Simulation summary

V8Pt (I4/mmm, #139) was studied in MACE-MPA-0 (machine-learned potential), where its formation energy per atom equals -0.2 eV/atom.

Within r2SCAN+SOC, Ti2AgCuAl2 (P-6m2) is found to have a formation energy per atom of -0.2 eV/atom.

AlIn6GaN8 (P3m1, #156) was studied in PET-OMAD-S (machine-learned potential), where its formation energy per atom equals -0.2 eV/atom.

Mg3BN3 (P4/mmm, #123) (optimization started from an orthorhombic Pmmm cell) was studied in HSE06 (remark: doubtful: it includes the strain energy of another functional's geometry), where its formation energy per atom equals -0.9 eV/atom.

Mg5NbO6 (C2/m) was studied in r2SCAN (remark: doubtful: a missing or small moment may come from starting with too little spin, or none), where its formation energy per atom equals -2.5 eV/atom.

Within LDA, IrPtAl2 (Pmmm, #47) is found to have a formation energy per atom of -1.0 eV/atom.

Cd2Ge2P3Sb (C2) was studied in LDA, where its formation energy per atom equals 0.0 eV/atom.

Hg4Ag3 (I4/mmm, #139) was studied in r2SCAN+SOC (remark: doubtful: it includes the strain energy of another functional's geometry), where its formation energy per atom equals 0.0 eV/atom. In experiments on Hg4Ag3 (phase not stated), the formation enthalpy is -0.7 kcal/mol.

Within r2SCAN, CuZnGa (P-62m, #189) is found to have a formation energy per atom of 0.0 eV/atom.

Within SevenNet-l3i5 (machine-learned potential), CaGa2P2O7 (R32, #155) is found to have a formation energy per atom of -2.0 eV/atom.

Ta5Al (Cmmm, #65) was studied in HSE06 (remark: doubtful: it includes the strain energy of another functional's geometry), where its formation energy per atom equals -0.1 eV/atom.

Within LDA, ZnAlGaSe4 (I-4, #82) is found to have a formation energy per atom of -0.7 eV/atom.

Within r2SCAN, Ag2ZnPbO4 (I-4, #82) is found to have a formation energy per atom of -0.7 eV/atom.

SnPt3O8 (C2/m, #12) was studied in PBEsol, where its formation energy per atom equals -0.9 eV/atom.

GeZr2TiO8 (Cmm2, #35) was studied in HSE06, where its formation energy per atom equals -2.9 eV/atom.

Within PBEsol, BaYAgS2Se (Cmcm) is found to have a formation energy per atom of -1.6 eV/atom.

KNaTl2Si2 (P4mm) was studied in HSE06 (remark: doubtful: it includes the strain energy of another functional's geometry), where its formation energy per atom equals 0.2 eV/atom.

MgRh2NiC (P4/mmm) was studied in vdW-DF-cx, where its formation energy per atom equals -0.2 eV/atom.

Within GAM, LiRh2In (Fm-3m, #225) is found to have a formation energy per atom of -0.2 eV/atom.

LuRhPtAu (Pmmm, #47) was studied in SCAN+rVV10, where its formation energy per atom equals -0.9 eV/atom.

AlSe (Fm-3m, #225) was studied in RPA@r2SCAN, where its formation energy per atom equals -0.5 eV/atom.

Sn2Si3Ge3 (Pm, #6) was studied in HSE06, where its formation energy per atom equals 0.1 eV/atom.

Within TM, Ru3RhSn8 (P422, #89) is found to have a formation energy per atom of -0.4 eV/atom.

Ba3Sr3S2Se4 (C2, #5) was studied in PBEsol, where its formation energy per atom equals -2.1 eV/atom.